Computed values

DFT (LDA) gives Pca2₁ ZrO2 with 12.5% La on cation sites and 6.25% F on anion sites (fully relaxed, single Zr28La4O60F4 SQS) (remark: not checked against measurements) a polycrystalline bulk modulus in the Hill approximation of 207 GPa and a G_VRH of 91 GPa.
r²SCAN+rVV10//rev-vdW-DF2 gives CH2OH* on CO-precovered Rh(111), 6.0 CO nm⁻² (simulation cell of 1.01 nm² in the surface plane) (remark: the same calculation in rev-vdW-DF2 missed its lab check on clean surfaces; the slab's lower magnetic state isn't used) a formation energy relative to CH4(g), H2O(g) and H2(g) of 0.56 eV and a ΔE_ads relative to the clean surface (positive = weaker adsorption) of -0.31 eV.
r²SCAN+rVV10 predicts that (Be, O)-codoped Al0.75Sc0.25N in the layered hexagonal structure (buckling fixed at zero, 4.17% cation and 4.17% anion substitution, respectively) (fully relaxed, single Al34Sc12Be2N46O2 SQS) has a mean atomic charge of Al from Bader analysis of 2.52 e, a mean atomic charge of Sc from Bader analysis of 1.88 e, a mean atomic charge of Be from Bader analysis of 1.75 e, a mean atomic charge of N from Bader analysis of -2.35 e and a mean atomic charge of O from Bader analysis of -1.73 e.
ωB97M-V//r²SCAN+rVV10 predicts that O3 adsorbed on fluorinated α-Al2O3(0001), with 15.3 bridging F per nm² (coverage 0.73 per nm², intact) (remark: not checked against measurements) has a binding energy to the surface (negative if bound) of -0.18 eV.
RPBE at r²SCAN's lattice gives the C-Sn pair (C_i–Sn_Si) in diamond cubic elemental silicon (Fd-3m, No. 227) (Cs-symmetric defect, net charge +1) a ⟨d(C–Si)⟩ (defect C, 3 neighbors, 64-site cell, 1 k-point) of 1.811 Å.
r²SCAN + harmonic transition-state theory predicts that a normal Si-O bond near the amorphous SiO2/amorphous InGaZnO4 interface (model 2) (2.1 Å into the amorphous SiO2 from interface 1, total charge 0, reaction: Si-O + a free H atom → Si• + H-O) (remark: one path at one site in one model; an end point may not be fully relaxed; a higher saddle may be missing; more than one step, with one saddle converged; only H's modes are counted; no tunnelling; not checked against measurements) has a hydrogen-to-deuterium isotope effect on the forward reaction rate at 125 °C of 1.0 and a hydrogen-to-deuterium isotope effect on the forward reaction rate at 400 °C of 1.2.
r²SCAN on rescaled PBEsol geometries predicts that a freestanding 0.44-nm-diameter nanowire oriented along the [100] direction of platinum (Fm-3m, No. 225) (4 atoms per unit cell) has a highest atom-resolved magnetic moment of 0.46 μ_B and a sum of local magnetic moments per 4-atom cell of 1.84 μ_B.
scalar-relativistic MP2 gives the Tc + Sn system (two neutral atoms in free space) (CM-frame energies, classical scattering off the repulsive wall of the lowest electronic state found) (remark: not checked against measurements; less sure, as one determinant describes the pair poorly) a diffusion cross section at 100 eV of 5.29 Å².
binary-encounter-Bethe (BEB) theory on Hartree-Fock orbitals with an ωB97M-V threshold predicts that gaseous PH2Ph (name: phenylphosphine) (remark: not checked against measurements) has a total ionization cross section at an incident electron energy of 70 eV of 16.6 Å², a total ionization cross section at an incident electron energy of 100 eV of 16.0 Å², a total ionization cross section at an incident electron energy of 200 eV of 12.4 Å², a total ionization cross section at an incident electron energy of 500 eV of 7.19 Å² and a total ionization cross section at an incident electron energy of 1000 eV of 4.33 Å².
r²SCAN+rVV10 gives Nd-doped wurtzite AlN with Nd on 16.7% of cation sites (fully relaxed, single Al40Nd8N48 SQS) a static relative permittivity ε_r normal to c at constant strain of 10.15 and a clamped static relative permittivity along the c axis of 12.00.
ωB97X-D3(BJ) predicts that gaseous GeH3Me (name: methylgermane) has a ZPVE of 1.635 eV, a lowest vibrational frequency in the harmonic approximation of 169 cm⁻¹ and a highest normal-mode frequency (harmonic) of 3163 cm⁻¹.
DFT-HSE06 predicts that a Co atom occupying an In lattice site (Co_In) in bixbyite indium sesquioxide (Ia-3, No. 206) (S = 1/2 center of charge +1 and roughly S6 symmetry, on the In site coordinated by 6 O at 2.18 Å on average) has a net spin magnetization summed over all Co sites of 1.33 electrons, a net spin magnetization summed over all In sites of 0.02 electrons and a net spin magnetization summed over all O sites of -0.35 electrons.
transition-state theory on r²SCAN+rVV10 predicts that the reaction Si-O + H2O → Si-OH + H-O of one molecule with one Si-O bond in non-crystalline Si4O5N2 (a single typical 1.62 Å bond between the attacked Si (bound to 4 O) and the leaving O (bound to 2 Si, bond angle 128°)) (remark: not checked against measurements; a learned potential made the glass; the highest of 2 saddles; no tunnelling or back reaction) has a log₁₀ A (pre-exponential factor A in s⁻¹, with zero-point correction, 25 °C) of 13.9, a log10 of the first-order rate constant in s⁻¹ at 400 °C for a molecule adjacent to the bond of -2.8, a decadic logarithm of the rate in s⁻¹, normalised per bond, with the dissolved molecules in equilibrium with 1 bar of gas at 400 °C of -7.2, a log₁₀ A (pre-exponential factor A in s⁻¹, with zero-point correction, 400 °C) of 12.9, a log10 of the first-order rate constant in s⁻¹ at 900 °C for a molecule adjacent to the bond of 3.6 and a decadic logarithm of the rate in s⁻¹, normalised per bond, with the dissolved molecules in equilibrium with 1 bar of gas at 900 °C of -2.0.
r²SCAN+rVV10 gives the reaction HfCp(NMe2)3 → Hf(C5H5)(NMe2)2* + NMe2* (HfCp(NMe2)3 = (cyclopentadienyl)tris(dimethylamido)hafnium) at a full inhibitor layer of methanesulfonic acid (bound by MeSO3H → CH3SO3* + ½ H2; 5.7 per nm²), less one molecule per cell, on bare Ru(0001) (1.57 nm² cell) (remark: not checked against measurements; a structure isn't fully relaxed; from a constrained structure, not a true saddle; the inhibitors move aside, over an unknown barrier) a transition-state energy relative to the separated reactants of 3.57 eV, a reaction barrier from the adsorbed state of 4.29 eV and a ΔE_TS, inhibited minus uninhibited surface, each at its best site of 6.05 eV.
scalar-relativistic LDA gives the Si + Ru system (two neutral atoms in free space) (lowest-energy electronic solution found, vs. two non-interacting atoms) (remark: not checked against measurements) an interaction potential at an internuclear distance of 1.8 Å of -4.443 eV and an interaction potential at an internuclear distance of 2 Å of -5.563 eV.
RPBE//rev-vdW-DF2 gives SiH3N(C(CH3)(NCH3))(CH3)* on NiSi(111) (Ni/Si termination) (remark: the same calculation in rev-vdW-DF2 missed its lab check; some starts fell apart, so it may be short-lived) a ΔE_ads (negative for stable adsorption) of -0.43 eV and an E_f (vs. CH4(g), NH3(g), SiH4(g), H2(g)) of 4.84 eV.